Simulation summary

We ran RPBE on rescaled r2SCAN geometries on the B-O pair (interstitial B and interstitial O) in Ru (P63/mmc) (96-site supercell) (remark: not checked against measurements; may not be converged with the cell's size) and found that its binding energy of the lowest-energy configuration found (positive = attractive) is 0.051 eV.